We ran LDA on MoP [P-6m2] (+3% biaxial strain in the (11-20) plane) and found that its density of states within about 0.2 eV of the Fermi energy is 0.399 states/eV per atom, its mean Fermi speed is 6.151 10⁵ m/s, its E_strain is 37.39 meV atom⁻¹ and its average in-plane stress (tensile positive) is 13.89 GPa.
When BeLiVO4 [I-4] (+0.75% biaxial strain in the (100) plane) is calculated with r²SCAN, the lowest optical-branch frequency at the BZ center (negative for an imaginary mode) is 226.0 1/cm, the one-third of the trace of the high-frequency dielectric tensor is 3.335 and the long-wavelength refractive index n∞ averaged over polarisation directions is 1.826.